Simulation summary

Calculations on trigonal MgNi₂Ga₂ [P3̄m1, no. 164] with DFT-r2SCAN yield a field gradient Vzz (Mg) of 2.90 ×10²¹ V/m², a field gradient's asymmetry (Mg) of 0.00, a quadrupole coupling size (Mg) of 13.9 MHz, a highest NQR line (Mg) of 4.18 MHz, a field gradient Vzz (Ga) of -9.76 ×10²¹ V/m² and a field gradient's asymmetry (Ga) of 0.00.